DFT results

* 3C-GaP, gallium vacancy defect (Vac_Ga), charge 0, spin 3/2, about Td symmetry, nucleus: P with 3 Ga at 2.36 Å, with the most spin, mean of 4 alike: PBEsol on HSE06 geometries net spin on the atom (in its Voronoi cell) 0.430 electrons
* aqueous Si-O scission with H₂PO₄⁻ as the etching species (Si(OSiH₃)(OH)₂-OSiH₃ cluster for SiO₂), 3 added explicit waters, c(etchant) = 1 mol/L, along the associative path: ωB97M-V/SMD//B3LYP-D4 (remark: this method missed its lab check) electronic energy of the reactant complex relative to the separated reactants -53.8 kJ/mol, electronic energy of the first transition state relative to the separated reactants (Si-O forms) -30.2 kJ/mol, electronic energy of the intermediate relative to the separated reactants (adduct) -40.4 kJ/mol, electronic energy of the second transition state relative to the separated reactants (Si-O breaks and H transfer) -11.5 kJ/mol, electronic energy of the product complex relative to the separated reactants -56.0 kJ/mol
* α-cristobalite SiO₂(101) with single silanols (one OH per surface Si) at 4.9 per nm², reaction O-Hf(OMe)3* + H2O + H2O → O-Hf(OH)(OMe)2* + MeOH + H2O (co-reactant's ligand exchange; following O-H* + Hf(OMe)4 → O-Hf(OMe)3* + MeOH; the grafted Hf is bonded to one O and one OH of the surface), slab model with a 1.63 nm² lateral cell: ωB97M-V//r2SCAN+rVV10 (remark: not checked against measurements) co-adsorption energy of both molecules before reaction (negative if bound) -1.77 eV, reaction energy (from the separated reactants to the separated products) 0.03 eV, reaction energy (from the separated reactants to the adsorbed products, before desorption) -1.45 eV, desorption energy of both gaseous products 1.48 eV
* a-InGaO (In:Ga = 1:1), O atom (of a hydroxyl; neighbours Ga at 2.04 Å (which has 5 O), In at 2.09 Å (6 O); H at 0.982 Å; 0.98 Å from the defect) at interstitial H (charge +1; as a hydroxyl; nearest metals In at 2.7 Å, Ga at 2.7 Å, In at 2.7 Å, Ga at 2.8 Å and In at 2.9 Å): HSE06 ΔSCF on r2SCAN geometries (remark: a learned potential made the glass; includes a lasting rearrangement of the glass; without the cell's charged background, about 0.2 eV higher per unit of positive charge) core-level O 1s binding-energy shift (relative to its element's mean in the defect-free film) 0.50 eV
* low-density a-InGaZnO₄ model with ρ = 5.24 g·cm⁻³, O atom (bonded to 1 In and 2 Ga; 2.78 Å from the defect) at interstitial H (charge +1; as a hydroxyl; nearest metals Ga at 2.3 Å, Zn at 2.5 Å, In at 2.6 Å, Ga at 2.8 Å and Zn at 3.4 Å): HSE06 on r2SCAN geometries (remark: such values missed their lab check; a learned potential made the glass; includes a lasting rearrangement of the glass) quadrupole coupling C_Q of ¹⁷O 5.89 MHz
* AB-type thermal ALD of Mo on Mo(110) (A = MoH2Cp2, B = CH₃CH₂OH), doses: 10 Pa for 2 s then 100 Pa for 10 s, with 5 s purges: a mean-field microkinetic model on rev-vdW-DF2 (worse than guessing on published processes) (remark: this model missed its lab check; the model has no sink for the precursor's carbon, so any that stays limits growth; no growth of Mo, with solid C favoured; that may be false, as this functional puts deposition too far uphill) net Mo growth per cycle (200 °C) 0.00 atoms/nm², net Mo growth per cycle (300 °C) 0.00 atoms/nm², net Mo growth per cycle (400 °C) 0.00 atoms/nm²
* cubic W [Im-3m, No. 229], under uniaxial tension along [111], all other stress components relaxed: RPBE true tensile stress (at 15% tensile strain) 30.6 GPa, true tensile stress (at 17.5% tensile strain) 33.6 GPa, true tensile stress (at 20% tensile strain) 35.9 GPa, true tensile stress (at 22.5% tensile strain) 37.5 GPa, true tensile stress (at 25% tensile strain) 38.2 GPa, true tensile stress (at 27.5% tensile strain) 37.1 GPa
* H₂ molecule at an interstitial site in amorphous InGaZnO with an In:Ga:Zn ratio of 1:3:6, mean across sites adjacent to voids: HISS (remark: a learned potential made the glass; not checked against measurements) lowest single-hop barrier (charge 0, from H2 to one H on metal and a hydroxyl) 0.58 eV, lowest single-hop barrier (charge 0, H2 moves to another place) 0.99 eV
* amorphous In-Ga-Zn oxide (In:Ga:Zn = 2:1:3), Ga atom (bonded to 5 O; to 4 O without the defect; 3.83 Å from the defect) at an O vacancy holding one H (charge -1; as H on metal; the missing O was bonded to 2 In and 2 Zn; nearest metals Zn at 1.9 Å, In at 1.9 Å, Zn at 2.3 Å, In at 2.6 Å and Zn at 3.7 Å): DFT-r2SCAN (remark: not checked against measurements; a learned potential made the glass; it may ionize in a larger cell; metals trap two of the electrons, and in HSE06 such forms are almost never as stable as charge +1; without the cell's charged background, about 0.2 eV higher per unit of positive charge; with the core hole its sign may differ) initial-state Ga 1s binding-energy shift (relative to its element's mean in the defect-free film) -0.32 eV, initial-state Ga 1s binding-energy shift (relative to the same atom without the defect) -0.22 eV
* amorphous In-Ga oxide (In:Ga = 3:1), In atom (bonded to 6 O; 3.01 Å from the defect) at interstitial H (charge +1; as a hydroxyl; nearest metals In at 2.7 Å, In at 2.8 Å, In at 2.8 Å, In at 3.0 Å and In at 3.0 Å): DFT-r2SCAN (remark: such values missed their lab check, which had only other elements; a learned potential made the glass; includes a lasting rearrangement of the glass) quadrupole coupling C_Q of ¹¹⁵In -172 MHz, field-gradient asymmetry η 0.65
* surface decomposition of CHCHC* to CHCC* + H* on the Al termination of Al₃Ti(110): RPBE//rev-vdW-DF2 (remark: the surface itself rearranges; the saddle is mainly another motion than the bond's breaking) activation barrier from the adsorbed reactant 1.22 eV
* clean TiN (100) facet, reaction Ru(EtCp)2 → C14H17Ru* + H* (by C-H scission, with the H going to the surface's N; Ru(EtCp)2 = bis(ethylcyclopentadienyl)ruthenium), 1.16 nm² of surface per supercell: optB88-vdW//r2SCAN+rVV10 (remark: not checked against measurements) reaction energy (from the separated reactants to the adsorbed products) -0.28 eV
* the gas-phase dissociative electron attachment e⁻ + In(allyl)Me2 → In(allyl)Me⁻ + CH3: ωB97M-V//ωB97X-D3(BJ) (remark: not checked against measurements; a structure keeps a stray imaginary mode) thermochemical threshold energy at 0 K 1.09 eV
* aqueous-phase H₃O⁺-mediated hydrolysis of the Si–O linkage in phosphosilicate glass modeled as the Si(OH)₃-OPO(OH)₂ cluster, 3 added explicit waters, c(etchant) = 1 mol/L, along the associative path: LC-ωPBE-D3(BJ)/SMD//B3LYP-D4 (remark: this method missed its lab check; in ωB97M-V/SMD it lies below a neighboring minimum, so is no barrier from that side; probably too high, as the hydronium must stay beside the bond) Gibbs energy of the first transition state relative to the separated reactants (Si-O forms, 25 °C) 43.5 kJ/mol, Gibbs energy of the second transition state relative to the separated reactants (H transfer, 25 °C) 49.7 kJ/mol, Gibbs energy of the third transition state relative to the separated reactants (Si-O breaks, 25 °C) 57.0 kJ/mol
* V_O in amorphous In-Ga-Zn-O (In:Ga:Zn = 1:1:2 at. ratio), simulation cell of 162 atoms, sample ID 2: HSE06 + transition-state theory with r2SCAN prefactors (remark: a learned potential made the glass; not checked against measurements) log10 of the defect's diffusivity in cm²/s (at 100 °C, Fermi level at the conduction band minimum, with trapping at charge 0) -19.9, log10 of the defect's diffusivity in cm²/s (at 200 °C, Fermi level at the conduction band minimum, with trapping at charge 0) -15.8, log10 of the defect's diffusivity in cm²/s (at 300 °C, Fermi level at the conduction band minimum, with trapping at charge 0) -13.3, log10 of the defect's diffusivity in cm²/s (at 400 °C, Fermi level at the conduction band minimum, with trapping at charge 0) -11.5
* amorphous SiOCN with 11% H (modelled as Si40O40N18C10H14), one HCl molecule, at one cell's bottleneck, in a ring of 7 Si, 2 N and 5 O atoms, centred 1.75 Å from the nearest atom of the undisturbed glass, closest contact H to O 1.84 Å: PBE0-D3(BJ) on r2SCAN+rVV10 geometries (remark: not checked against measurements; the glass is a bond-switching model; for the intact gas, which may also react with the glass) barrier to permeation (highest point of the easiest path through the glass, relative to the free gas) 2.61 eV, barrier to diffusion (highest point of the easiest path through the glass, relative to the lowest site) 3.19 eV